First-principles data

Within HSE06 on r2SCAN geometries, an In atom (bonded to 5 O; 2.90 Å from the defect) at an O vacancy (charge 0; the missing O was bonded to 1 In, 1 Ga and 1 Zn; nearest metals In at 1.8 Å, Zn at 1.9 Å, Ga at 2.3 Å, In at 2.9 Å and In at 3.5 Å) in amorphous InGaZnO4 (remark: such values missed their lab check, which had only other elements; a learned potential made the glass) is found to have a quadrupole coupling C_Q of ¹¹⁵In of 288 MHz.